Simulation summary

[HSE12s] Co-Pd compound CoPd [P-6m2, No. 187], (11-20) surface, 4.0 Å slab: electron work function = 4.35 eV